Formula & Symmetry & Case & Theory & Longest Pd–X distance (X = first-shell neighbor) [angstrom] & ⟨ε$_⊥$⟩ [%] \\
\hline
PtPdSe3S & P21 & +3% uniaxial strain along [010] & rev-vdW-DF2 & 2.482 & -1.374 \\